compound	system	method	remark	result
the gas-phase ligand exchange Ni(tmeda)Cl2 + SiH2I2 → Ni(tmeda)ClI + SiH2ClI	tmeda: tetramethylethylenediamine	PBE0-D3(BJ)//ωB97X-D3(BJ)	not checked against measurements	reaction enthalpy ΔHr (298 K) -28.8 kJ mol⁻¹
gas-phase formation of Hf(CH3O)3I and CH3OH from Hf(CH3O)4 and HI by protonolysis	-	PBE0-D3(BJ)//ωB97X-D3(BJ)	the same calculation in ωB97M-V missed its lab check on transition metals' reaction enthalpies	reaction enthalpy ΔHr (298 K) -32.7 kJ mol⁻¹
gas-phase formation of Mo(NH2)3Cl2 and HCl from Mo(NH2)2Cl3 and NH3 by protonolysis	-	PW6B95-D3(BJ)//ωB97X-D3(BJ)	the same calculation in ωB97M-V missed its lab check on transition metals' reaction enthalpies	reaction enthalpy ΔHr (298 K) 33.0 kJ mol⁻¹
the gas-phase ligand exchange Ti(N(CH3)2)3Cp + AlCl3 → Ti(N(CH3)2)2CpCl + Al(N(CH3)2)Cl2	-	r2SCAN-D4//ωB97X-D3(BJ)	not checked against measurements	reaction enthalpy ΔHr (298 K) -54.3 kJ mol⁻¹
gas-phase formation of GeH2F2 and H2 from GeH3F and HF by protonolysis	-	CCSD(T)//ωB97X-D3(BJ)	-	reaction enthalpy ΔHr (298 K) -57.8 kJ mol⁻¹
gas-phase protolysis Al(CH3CH(CH3)O)(CH3)2 + CH3C(O)OH → Al(CH3C(O)O)(CH3)2 + CH3CH(CH3)OH	-	ωB97M-V//ωB97X-D3(BJ)	-	reaction enthalpy ΔHr (298 K) -75.0 kJ mol⁻¹; free enthalpy of reaction ΔrG at 100 °C and 1 bar -66.8 kJ mol⁻¹; free enthalpy of reaction ΔrG at 200 °C and 1 bar -65.5 kJ mol⁻¹; free enthalpy of reaction ΔrG at 300 °C and 1 bar -64.4 kJ mol⁻¹; free enthalpy of reaction ΔrG at 400 °C and 1 bar -63.4 kJ mol⁻¹
insertion reaction Nb(CH3)3Cl2 + SiCl2 → Nb(SiCl2CH3)(CH3)2Cl2 in the gas phase	-	CCSD(T)//ωB97X-D3(BJ)	the same calculation in ωB97M-V missed its lab check on transition metals' reaction enthalpies	reaction enthalpy ΔHr (298 K) -177.4 kJ mol⁻¹
the gas-phase protolysis HfF3I + HI → HfF2I2 + HF	-	ωB97M-V//ωB97X-D3(BJ)	this method missed its lab check on transition metals' reaction enthalpies	reaction enthalpy ΔHr (298 K) 43.4 kJ mol⁻¹; free enthalpy of reaction ΔrG at 100 °C and 1 bar 45.3 kJ mol⁻¹; free enthalpy of reaction ΔrG at 200 °C and 1 bar 46.2 kJ mol⁻¹; free enthalpy of reaction ΔrG at 300 °C and 1 bar 47.1 kJ mol⁻¹; free enthalpy of reaction ΔrG at 400 °C and 1 bar 48.0 kJ mol⁻¹
gas-phase formation of Ta(OH)4Cl and HCl from Ta(OH)3Cl2 and H2O by protonolysis	-	PBE0-D3(BJ)//ωB97X-D3(BJ)	the same calculation in ωB97M-V missed its lab check on transition metals' reaction enthalpies	reaction enthalpy ΔHr (298 K) 13.9 kJ mol⁻¹
gas-phase formation of Nb(CH3O)2F3 and HF from Nb(CH3O)F4 and CH3OH by protonolysis	-	PW6B95-D3(BJ)//ωB97X-D3(BJ)	the same calculation in ωB97M-V missed its lab check on transition metals' reaction enthalpies	reaction enthalpy ΔHr (298 K) 13.1 kJ mol⁻¹
gas-phase oxidative addition Ir(MeC(NMe)2)(CO) + Si2H6 → Ir(MeC(NMe)2)(SiH3)2(CO)	Me-amd: N,N'-dimethylacetamidinate	r2SCAN-D4//ωB97X-D3(BJ)	the same calculation in ωB97M-V missed its lab check on transition metals' reaction enthalpies	reaction enthalpy ΔHr (298 K) -291.4 kJ mol⁻¹
gas-phase protolysis Pt(MeCp)(CH3)3 + CH3CH2OH → Pt(CH3CH2O)(MeCp)(CH3)2 + CH4	-	r2SCAN-D4//ωB97X-D3(BJ)	the same calculation in ωB97M-V missed its lab check on transition metals' reaction enthalpies	reaction enthalpy ΔHr (298 K) 6.3 kJ mol⁻¹